harmonic transition-state theory on rev-vdW-DF2 gives removal of the CF$_{3}$C(O)CC(CF$_{3}$)O ligand from adsorbed Ru(CF$_{3}$C(O)CC(CF$_{3}$)O) on Ru(0001) to form Ru* + CF$_{3}$C(O)CC(CF$_{3}$)O* (remark: this method missed its lab check on barriers; the saddle has no imaginary mode on a rigid slab) a log10 k$_{f}$(200 °C) in s⁻¹ of 6.8, a log10 k$_{f}$(300 °C) in s⁻¹ of 7.9, a log10 k$_{f}$(400 °C) in s⁻¹ of 8.7 and a log10 of the reverse rate constant in s⁻¹ at 300 °C, per site at unit coverages of 8.2.
r²SCAN+rVV10 predicts that wurtzite AlN co-doped with Mg (8.33% of cation sites) and Ti (8.33% of cation sites) ((0001) growth plane, +3% biaxial strain, disorder represented by a single quasi-random Al$_{40}$Mg$_{4}$Ti$_{4}$N$_{48}$ supercell) has an effective coordination number around N of 3.9 and a mean bond length around N of 1.927 angstrom.
RPBE//rev-vdW-DF2 predicts that MoBr3 adsorbed on Mo(110) precovered with 8.0 N per nm² (1.12 nm² cell) (remark: the same calculation in rev-vdW-DF2 missed its lab check on clean surfaces; an adsorbed state may be short-lived) has an adsorption energy E$_{ads}$ (negative = bound) of -2.15 eV.
DFT-r2SCAN gives an O atom (bonded to 2 In and 1 Zn; 3.97 Å from the defect) at interstitial H (charge -1; as H on metal; nearest metals Zn at 1.6 Å, Ga at 2.0 Å, Zn at 2.2 Å, Zn at 2.8 Å and Ga at 2.9 Å) in amorphous InGaZnO4 (cooled at 3 K/ps) (remark: such values missed their lab check; a learned potential made the glass; usually not the lowest form at this charge) a ¹⁷O C_Q of 4.28 MHz and a quadrupolar asymmetry parameter η$_{Q}$ of 0.81.
transition-state theory on optB88-vdW//r²SCAN+rVV10 predicts that HfCl4 adsorbed on a full inhibitor layer of trimethoxy(propyl)silane (bound by Si(nPr)(OMe)3 → SiC5H13O2* + CH3O*; 1.3 per nm²), less one molecule per cell, on bare C54-TiSi2(001) (1.57 nm² cell) (remark: not checked against measurements; the slab has a lower form; with estimated vibrations) has an Arrhenius activation energy of molecular desorption at 250 °C of 3.63 eV, a lg(k$_{des}$/s⁻¹), molecular desorption, T = 150 °C of -25.6, a lg(k$_{des}$/s⁻¹), molecular desorption, T = 250 °C of -17.3 and a lg(k$_{des}$/s⁻¹), molecular desorption, T = 350 °C of -11.7.
ωB97M-V/SMD//B3LYP-D4 with no outer waters gives the neutral complex [B(HO$_{2}$)(OH)$_{2}$] in water (trigonal planar, singlet, ligand bound by 1 O, protonated at O; ligand, in any protonation state: peroxide) a B–O(ligand) WBI of 0.88, a minimum B–OH Wiberg bond order of 1.02 and a maximum B–OH Wiberg bond index of 1.03.
PBEsol ΔSCF on r²SCAN+rVV10 geometries gives a surface Si atom (bonded to 3 Si, and to N of the adsorbate; level with the adsorbate-free surface's top heavy atom) beside the adsorbed product of the step Si-H* + HfCp(NMe2)3 → Si-NMe2* + HfH(C5H5)(NMe2)2 on 2×1-reconstructed Si(100) slab with both atoms of every dimer singly H-terminated (surface concentration Γ = 0.85 nm⁻²) (remark: the product may have lower forms) an E$_{B}$(Si 2p3/2) (adsorbate-free surface E$_{vac}$ = 0, calibrated to one experimental line) of 104.47 eV and a Si 2p3/2 chemical shift referenced to the substrate's own Si 2p3/2 line of 0.48 eV.
RPBE//rev-vdW-DF2 predicts that the reaction Ni(iPr-dad)2(g) + Al(CH3CH(CH2)CH3)3(g) → NiAl(s) + 8 CH3CCH(g) + 4 HCN(g) + 23/2 H2(g) (iPr-dad: 1,4-diisopropyl-1,4-diazabutadiene) (remark: this method missed its lab check, putting depositions too far uphill) has a reaction energy without zero-point or thermal corrections of 22.12 eV, a reaction Gibbs energy at 200 °C with all gaseous species at partial pressures of 1 bar of 3.19 eV, a reaction Gibbs energy at 300 °C with all gaseous species at partial pressures of 1 bar of -0.05 eV and a reaction Gibbs energy at 400 °C with all gaseous species at partial pressures of 1 bar of -3.29 eV.